Simulation summary

YMo16O44 (space group P1); r²SCAN+U; VBM offset between the two spin channels: 0.09 eV; width of the fully spin-polarized energy window above the CBM: 0.07 eV